{"compound": "interstitial H in amorphous In-Ga-Zn oxide (In:Ga:Zn = 2:1:2)", "system": "161-atom sample no. 7", "method": "r²SCAN + transition-state theory", "remark": "a learned potential made the glass; the activation energy is too high, to judge by measurements", "log D (base 10, D in cm²/s) for the +1 charge state at 100 °C": -17.0, "log D (base 10, D in cm²/s) for the +1 charge state at 200 °C": -13.6, "log D (base 10, D in cm²/s) for the +1 charge state at 300 °C": -11.4, "log D (base 10, D in cm²/s) for the +1 charge state at 400 °C": -9.9}
{"compound": "a-In-Zn-O (cation ratio In:Zn = 1:5)", "system": "O atom (bonded to 4 Zn; 3.22 Å from the defect) at interstitial H (charge -1; as a hydroxyl; nearest metals Zn at 2.4 Å, Zn at 2.5 Å, Zn at 2.7 Å, Zn at 2.8 Å and In at 2.8 Å)", "method": "r2SCAN meta-GGA", "remark": "such values missed their lab check; a learned potential made the glass; it may ionize in a larger cell; metals trap two of the electrons, and in HSE06 such forms are almost never as stable as charge +1; includes a lasting rearrangement of the glass", "¹⁷O NMR quadrupolar coupling parameter C_Q [MHz]": 2.64, "asymmetry ηQ of the quadrupole coupling tensor": 0.73}
{"compound": "non-crystalline In2O3", "system": "O atom (bonded to 3 In; 3.83 Å from the defect) at interstitial H (charge -1; as H on metal; nearest metals In at 1.9 Å, In at 2.0 Å, In at 2.9 Å, In at 3.3 Å and In at 3.4 Å)", "method": "HSE06 on r²SCAN geometries", "remark": "such values missed their lab check; a learned potential made the glass; the structure isn't a minimum in HSE06; usually not the lowest form at this charge", "¹⁷O NMR quadrupolar coupling parameter C_Q [MHz]": 3.73}
{"compound": "(100) germanium with a 2×1 dimer reconstruction and every dimer atom singly Br-terminated", "system": "etch step Br2(g) → Br (on a further Ge) + Br (on the site's neighbour Ge and the site's own Ge), with the surface's Ge-Ge (the named bond) parted (the first reaction of Br2 near the Ge-Ge back bond of (*Ge)2(*GeBr)GeBr), computational cell spanning 1.28 nm² in the surface plane", "method": "rev-vdW-DF2//r²SCAN+rVV10", "remark": "r2SCAN+rVV10 missed its lab check on barriers; a higher saddle may lie on the way; another bond may react more easily", "ΔE‡ relative to the adsorbed reactants [eV]": 0.78, "TS energy relative to isolated reactants [eV]": 0.50, "backward activation energy Ea,b [eV]": 0.89, "effective barrier (largest energy rise from an earlier to a later state along the pathway) [eV]": 0.78}
{"compound": "the product complex of the gas-phase ligand exchange Ti(N(CH3)2)3Cp + AlCl3 → Ti(N(CH3)2)3Cl + AlCpCl2", "system": "singlet", "method": "ωB97X-D3(BJ)", "titanium–carbon distance for the bond that the reaction cleaves [Å]": 3.80, "Mayer bond index of the Ti-C bond that the reaction cleaves": 0.06, "aluminum–chlorine distance for the bond that the reaction cleaves [Å]": 2.19, "Mayer bond index of the Al-Cl bond that the reaction cleaves": 0.77, "separation of the titanium and chlorine atoms between which the reaction forms a bond [Å]": 2.58, "Ti-Cl Mayer bond order (bond formed by the reaction)": 0.46}
{"compound": "outward diffusion of F at the Al-terminated RuAl(100) surface", "system": "the most weakly bound atom of an adsorbed layer of 5.6 F atoms/nm² (4 per cell), with the others left on the surface, from its most stable site 2.15 to 4.3 Å deep to that up to 2.15 Å deep", "method": "RPBE on rescaled rev-vdW-DF2 geometries", "remark": "not checked against measurements; the shallow and deep sites lie at nearly one depth; the saddle leads to a state with another adatom moved; not the effective barrier, as the route passes a lower minimum that would trap the atom", "energy of the saddle point relative to the starting site, without zero-point energy [eV]": 0.17}
{"compound": "fourth intermediate in the aqueous cleavage of the Si-N bond of SiF2-NH in the ring SiF2NH(SiH2NH)3 (a cluster model of silicon nitride) by HF", "system": "3 further explicit waters, etchant at 1 mol/L, associative path; at this point: adduct", "method": "ωB97M-V/SMD//B3LYP-D4", "Si-N WBO (bond to leaving group)": 0.66, "IAO net charge q(Si) of the central atom [e]": 1.89, "IAO-derived partial atomic charge on the N being displaced [e]": -1.20, "WBI(Si–O, new bond)": 0.40}
{"compound": "beta-silicon nitride", "space_group": "No. 176", "system": "Pd_Si center, charge -2, spin 1, about Cs symmetry, nucleus: N with 3 Si at 1.74 to 1.76 Å, 3.0 Å from the atom with the most spin", "method": "r²SCAN on HSE06 geometries", "remark": "in a test radical the isotropic part was over 25% off the all-electron value", "¹⁴N isotropic hyperfine coupling constant [MHz]": 2.94, "nitrogen-14 anisotropic hyperfine parameter (A∥ − a)/2 [MHz]": 0.94}
{"compound": "hydroxylated β-Ga2O3(010), with 5.8 terminal OH and 5.8 bridging OH per nm²", "system": "C atom (in C4H10Ga; bonded to 2 H, C and Ga; C-C 1.53 Å, C-Ga 1.99 Å) of the adsorbed product of the step O-H* + GaEt3 → O-GaEt2* + C2H6, coverage 0.73 per nm²", "method": "PBEsol ΔSCF on r²SCAN+rVV10 geometries", "remark": "its lab check passed, but had no case like this; the product may have lower forms", "C 1s BE (vs. E_vac of the adsorbate-free surface, one-point calibration to experiment) [eV]": 289.09}
{"compound": "amorphous In-Ga-Zn oxide (In:Ga:Zn = 4:1:1)", "system": "Zn atom (neighbours O at 1.93, 1.95 and 2.07 Å; H at 1.68 Å; nearest metal Ga at 3.03 Å; 1.68 Å from the defect) at an O vacancy holding one H (charge -1; as H on metal; the missing O was bonded to 2 In, 1 Ga and 1 Zn; nearest metals In at 1.7 Å, Ga at 1.8 Å, Zn at 2.3 Å, In at 2.5 Å and Zn at 3.8 Å)", "method": "r²SCAN ΔSCF", "remark": "not checked against measurements; a learned potential made the glass; metals trap two of the electrons, and in HSE06 such forms are almost never as stable as charge +1; without the cell's charged background, about 0.2 eV higher per unit of positive charge", "ΔBE(Zn 2p) relative to the Zn mean in the defect-free film [eV]": -0.31}
{"compound": "monolayer SnSSe on monolayer HfSe2, S-Sn-Se from the bottom, in AbC BcA stacking", "system": "stacking notation starts at the bottom, capitals mark anions, common in-plane lattice imposed on the layers", "method": "optB86b-vdW", "remark": "not checked against measurements", "E_VBM − E_vac (top side) [eV]": -5.446, "conduction band minimum relative to the top vacuum level [eV]": -5.287}
{"compound": "elementary step HCN* + * → CN* + H* on Ir(100)", "method": "rev-vdW-DF2", "remark": "this method missed its lab check", "activation energy from the adsorbed reactant [eV]": 0.71, "energy of the activated complex relative to the reactant in the gas phase [eV]": -1.57}